{"formula": "beta-SnLi", "xc": "DFT (r2SCAN)", "resistivity at 300 K (a) [μΩ cm]": 22, "resistivity at 300 K (c) [μΩ cm]": 20, "lab value": "SnLi (P2/m): resistivity 30.1 μΩ cm (323 K, electrical conductivity)"}
{"formula": "TlSbP2S6", "sg": "P21", "xc": "r²SCAN+rVV10 and r²SCAN", "remark": "signs depend on the cell's orientation", "piezoelectric stress coefficient (e34) [C/m²]": 0.08, "piezoelectric stress coefficient (e36) [C/m²]": -0.04}